Calculated properties

When SiCl3(a) → SiCl2(a) + Cl(a) on the Rh(211) facet is calculated with optB88-vdW//rev-vdW-DF2 (remark: the same calculation in rev-vdW-DF2 missed its lab check; no saddle was found on the path), the peak energy of the proposed reaction pathway with respect to the adsorbed reactant is 0.07 eV.
We ran RPBE//rev-vdW-DF2 on SiClF* → SiF* + Cl* on Ni/Si-terminated NiSi(111) (remark: no saddle, as the path falls straight to the products) and found that its peak energy of the proposed reaction pathway with respect to the adsorbed reactant is 0.43 eV.
We ran r²SCAN+rVV10//rev-vdW-DF2 on the reaction Ru(EtCp)* → Ru* + (EtCp)* on Al-terminated RuAl(100) (remark: the same calculation in rev-vdW-DF2 missed its lab check; no saddle, and the path may rise further) and found that its peak energy of the proposed reaction pathway with respect to the adsorbed reactant is 1.92 eV.
When the transformation of surface-bound Mo(NH)Cl3 into surface-bound Mo(HCl)NCl2 on the Mo/N-terminated (001) facet of β-phase Mo2N is calculated with r²SCAN+rVV10//rev-vdW-DF2 (remark: the same calculation in rev-vdW-DF2 missed its lab check; the program warned about an electronic state; no saddle was found on the path), the peak energy of the proposed reaction pathway with respect to the adsorbed reactant is 2.30 eV.
We ran rev-vdW-DF2 on CH3CH(CH2)CH3 group transfer from adsorbed Al(CH3CH(CH2)CH3)(CH3) to the Al-terminated Al3Ti(110) surface leaving adsorbed Al(CH3) (remark: this method missed its lab check; no saddle, as the path falls straight to the products) and found that its peak energy of the proposed reaction pathway with respect to the adsorbed reactant is 0.01 eV.
We ran RPBE//rev-vdW-DF2 on ScI* → Sc* + I* on the Al,Sc-terminated (111) face of Al3Sc (remark: no saddle was found on the path) and found that its peak energy of the proposed reaction pathway with respect to the adsorbed reactant is 0.94 eV.
We ran rev-vdW-DF2 on SiI3* → SiI2* + I* on the Si-terminated NiSi2(111) surface (remark: this method missed its lab check; an earlier saddle may be higher; no saddle was found on the path; a reactant or product has no intact minimum) and found that its peak energy of the proposed reaction pathway with respect to the adsorbed reactant is 0.10 eV.
When WO2Br2(a) → WOBr2(a) + O(a) on the W(110) facet is calculated with optB88-vdW//rev-vdW-DF2 (remark: the same calculation in rev-vdW-DF2 missed its lab check; a bond is so stretched that an adsorbate may be little more than its pieces; the barrier may be far too high, as the path may not begin at the reactant's lowest pose; no saddle, as the path falls straight to the products; further bonds break past the saddle), the peak energy of the proposed reaction pathway with respect to the adsorbed reactant is 0.50 eV.
When the reaction cyclo[CCCCHCHCH]* → CCHCHCHCC* on Ru(10-15) is calculated with rev-vdW-DF2 (remark: this method missed its lab check; no saddle, as the path falls straight to the products), the peak energy of the proposed reaction pathway with respect to the adsorbed reactant is 0.50 eV.
We ran RPBE//rev-vdW-DF2 on the elementary step SiHI2* + * → SiI2* + H* on tetragonal WSi2(112) with Si termination (remark: no saddle, as the path falls straight to the products) and found that its peak energy of the proposed reaction pathway with respect to the adsorbed reactant is 0.48 eV.
When the reaction AlH(EtCp)* → AlH* + (EtCp)* on Al/Co-terminated CoAl(110) is calculated with r²SCAN+rVV10//rev-vdW-DF2 (remark: the same calculation in rev-vdW-DF2 missed its lab check; the energy of spin polarization is rev-vdW-DF2's; no saddle, and the path may rise further; the slab's lower magnetic state isn't used), the peak energy of the proposed reaction pathway with respect to the adsorbed reactant is 0.93 eV.
We ran rev-vdW-DF2 on dissociation of adsorbed AlI3 into AlI2* and I* on Al-terminated θ-CuAl2(001) (remark: this method missed its lab check; an earlier saddle may be higher; no saddle was found on the path) and found that its peak energy of the proposed reaction pathway with respect to the adsorbed reactant is 0.10 eV and its apparent activation energy along the proposed path, relative to the reactant in the gas phase is -2.08 eV.
We ran RPBE//rev-vdW-DF2 on the reaction SiCH2CHCH2* → CH2CHCH2* + Si* on Si-terminated MnP-type RhSi(011) (axes b < a < c) (remark: no saddle was found on the path) and found that its peak energy of the proposed reaction pathway with respect to the adsorbed reactant is 0.29 eV.
When Mo(c-C(CHCH3)CHCHCHCHCH)* → Mo* + c-C(CHCH3)CHCHCHCHCH* on Mo(321) is calculated with RPBE//rev-vdW-DF2 (remark: no saddle, as the path falls straight to the products), the peak energy of the proposed reaction pathway with respect to the adsorbed reactant is 0.45 eV.
We ran r²SCAN+rVV10//rev-vdW-DF2 on SiH2F2* → SiHF2* + H* on the Si-terminated Mo3Si(110) surface (remark: the same calculation in rev-vdW-DF2 missed its lab check; no saddle was found on the path; the top lies below the separated reactants or products) and found that its peak energy of the proposed reaction pathway with respect to the adsorbed reactant is 0.28 eV and its apparent activation energy along the proposed path, relative to the reactant in the gas phase is -1.37 eV.
We ran optB88-vdW//rev-vdW-DF2 on the reaction MoOBr2* → MoOBr* + Br* on Si-terminated tetragonal MoSi2(112) (remark: the same calculation in rev-vdW-DF2 missed its lab check; no saddle, as the path falls straight to the products; the top lies below the separated reactants or products) and found that its peak energy of the proposed reaction pathway with respect to the adsorbed reactant is -0.09 eV.
We ran optB88-vdW//rev-vdW-DF2 on the surface reaction SiFI2(ads) → SiFI(ads) + I(ads) on C49-TiSi2(021) with Si termination (lattice parameters a < c < b) (remark: the same calculation in rev-vdW-DF2 missed its lab check; no saddle, as the path falls straight to the products) and found that its peak energy of the proposed reaction pathway with respect to the adsorbed reactant is 0.12 eV.
We ran r²SCAN+rVV10//rev-vdW-DF2 on CH3CH(CH2)CH3 group transfer from adsorbed Al(CH3CH(CH2)CH3)(CH3) to the Al-terminated Al3Ta(110) surface leaving adsorbed Al(CH3) (remark: the same calculation in rev-vdW-DF2 missed its lab check; no saddle was found on the path; the top lies below the separated reactants or products) and found that its peak energy of the proposed reaction pathway with respect to the adsorbed reactant is 0.13 eV.
We ran r²SCAN+rVV10//rev-vdW-DF2 on the elementary step *SiH2Cl2 → *SiH2Cl + *Cl over Sc/Si-terminated ScSi(010) (lattice parameters ordered c < a < b) (remark: the same calculation in rev-vdW-DF2 missed its lab check; it probably has a faster way to split; no saddle was found on the path) and found that its peak energy of the proposed reaction pathway with respect to the adsorbed reactant is 0.00 eV and its apparent activation energy along the proposed path, relative to the reactant in the gas phase is -2.38 eV.
When the reaction Co(CO)* → Co* + CO* on Co/Si-terminated CoSi(100) is calculated with RPBE//rev-vdW-DF2 (remark: no saddle, as the path falls straight to the products), the peak energy of the proposed reaction pathway with respect to the adsorbed reactant is 0.46 eV.
We ran optB88-vdW//rev-vdW-DF2 on the elementary step AlHCl* → AlCl* + H* on the Al-terminated (110) surface of γ-TiAl (remark: the same calculation in rev-vdW-DF2 missed its lab check; no saddle was found on the path) and found that its peak energy of the proposed reaction pathway with respect to the adsorbed reactant is 0.10 eV.
We ran rev-vdW-DF2 on the surface reaction HI(ads) → H(ads) + I(ads) on Al/Ni-terminated NiAl(110) (remark: this method missed its lab check; no saddle, as the path falls straight to the products) and found that its peak energy of the proposed reaction pathway with respect to the adsorbed reactant is 0.00 eV and its apparent activation energy along the proposed path, relative to the reactant in the gas phase is -0.36 eV.
We ran r²SCAN+rVV10//rev-vdW-DF2 on the reaction CH3CCH* → CH2CCH* + H* on Si-terminated PtSi(011) (axes b < a < c) (remark: the same calculation in rev-vdW-DF2 missed its lab check; no saddle, as the path falls straight to the products) and found that its peak energy of the proposed reaction pathway with respect to the adsorbed reactant is 1.54 eV and its apparent activation energy along the proposed path, relative to the reactant in the gas phase is -1.00 eV.
When the reaction Ti(NH2)CpCl3* → Ti(HCl)Cp(NH)Cl2* on N/Ti-terminated TiN(100) is calculated with optB88-vdW//rev-vdW-DF2 (remark: the same calculation in rev-vdW-DF2 missed its lab check; no saddle, and the path may rise further; a reactant or product has no intact minimum), the peak energy of the proposed reaction pathway with respect to the adsorbed reactant is 2.39 eV.